Computed values

[HSE06] L12 TiNi3 [Pm-3m]: lowest optical phonon at the zone centre (negative if imaginary) = 185.7 cm⁻¹
[r2SCAN] HfMnF6 [#148] (remark: doubtful: the cell may not be fully relaxed): density = 4.210 g/cm³, lattice constant a = 5.779 Å, lattice constant c = 14.21 Å; vs observed: c = 14.11 Å (LiSbF6 type, low-temperature form, at or below 185 K); HfMnF6 (Fm-3m): density 4.25 g/cm³ (X-ray density, X-ray powder diffraction)
[r2SCAN] In2Sc2YN5 [#166]: hole mass (harmonic mean over directions) = 0.440 m_e
[PET-MAD-S 1.6 (machine-learned potential)] Cu3RhMg4 [#123]: lowest optical phonon at the zone centre (negative if imaginary) = 46.04 cm⁻¹